DFT results

| compound | symmetry | case | functional | remark | result |
|---|---|---|---|---|---|
| titanium tantalum silicide TiTaSi | Fddd | nickel interstitial defect | DFT-r2SCAN | - | single-atom nickel binding energy in the host -2.08 eV; volume occupied by a single inserted Ni atom 11.8 Å3; M_tot(host cell + one Ni atom) − M_tot(host cell) 0.00 Bohr magnetons |
| antiperovskite Sc3InN | Pm-3m | interstitial Ni | DFT-r2SCAN | - | single-atom nickel binding energy in the host -2.04 eV; volume occupied by a single inserted Ni atom 13.8 Å3; M_tot(host cell + one Ni atom) − M_tot(host cell) 0.00 Bohr magnetons |
| Ti3AlC4 | Pm-3m | interstitial Ni | DFT-r2SCAN | with the framework broken | single-atom nickel binding energy in the host -2.01 eV |
| iron aluminum silicide Fe5AlSi4 | P4/mmm | nickel interstitial defect | DFT-PBEsol | - | single-atom nickel binding energy in the host -4.98 eV; volume occupied by a single inserted Ni atom 21.4 Å3; M_tot(host cell + one Ni atom) − M_tot(host cell) 0.00 Bohr magnetons |
| SrMg8Ga4 | I4/mmm | interstitial Ni | DFT-r2SCAN | with the framework broken | single-atom nickel binding energy in the host -0.18 eV |
| titanium vanadium carbide Ti5VC5 | C2/m | nickel interstitial defect | DFT-r2SCAN | - | single-atom nickel binding energy in the host -2.59 eV; volume occupied by a single inserted Ni atom 9.0 Å3; M_tot(host cell + one Ni atom) − M_tot(host cell) 0.00 Bohr magnetons |
| palladium aluminum silicide Pd5Al2Si | Pbam | nickel interstitial defect | DFT-r2SCAN | for that concentration alone, with the framework broken | single-atom nickel binding energy in the host -1.69 eV |
| yttrium aluminum nitride YAl3N4 | Cm | nickel interstitial defect | DFT (LDA) | - | single-atom nickel binding energy in the host -1.72 eV; volume occupied by a single inserted Ni atom 18.1 Å3; M_tot(host cell + one Ni atom) − M_tot(host cell) 0.00 Bohr magnetons |
| In4As3P | P-43m | interstitial Ni | r2SCAN+rVV10 | may include the filling of a band | single-atom nickel binding energy in the host -1.47 eV |
| ruthenium germanide Ru2Ge3 | Pbcn | nickel interstitial defect | DFT-r2SCAN | - | single-atom nickel binding energy in the host -0.90 eV; volume occupied by a single inserted Ni atom 8.2 Å3; M_tot(host cell + one Ni atom) − M_tot(host cell) 0.00 Bohr magnetons |
| Hf5Al2C3 | R-3m | interstitial Ni | DFT-r2SCAN | - | single-atom nickel binding energy in the host 0.90 eV; volume occupied by a single inserted Ni atom 3.3 Å3; M_tot(host cell + one Ni atom) − M_tot(host cell) 0.00 Bohr magnetons |
| Sr2Pt4Si2As | I-4m2 | interstitial Ni | DFT-r2SCAN | - | single-atom nickel binding energy in the host -0.71 eV; volume occupied by a single inserted Ni atom 18.9 Å3; M_tot(host cell + one Ni atom) − M_tot(host cell) 1.06 Bohr magnetons |
| zirconium titanium nitride Zr3TiN4 | R-3m | nickel interstitial defect | DFT-r2SCAN | - | single-atom nickel binding energy in the host -4.13 eV; volume occupied by a single inserted Ni atom 15.4 Å3; M_tot(host cell + one Ni atom) − M_tot(host cell) 0.00 Bohr magnetons |
| lanthanum magnesium niobium oxide La2MgNbO6 | P21/c | nickel interstitial defect | DFT-r2SCAN | - | single-atom nickel binding energy in the host -3.41 eV; volume occupied by a single inserted Ni atom 10.7 Å3; M_tot(host cell + one Ni atom) − M_tot(host cell) -2 Bohr magnetons |
| palladium metaarsenate | P-31m | nickel interstitial defect | DFT-r2SCAN | for that concentration alone, with the framework broken | single-atom nickel binding energy in the host -1.77 eV |